β-trigermanium tetranitride / HSEsol / calculated widest gap near the Fermi level: 3.329 eV / calculated gap between filled and empty levels: 3.329 eV
Ca2 Li1 Mg1(110) surface (Fm$\bar{3}$m, cubic), 5.6 Å thin film / DFT (PBE) / work function: 2.84 eV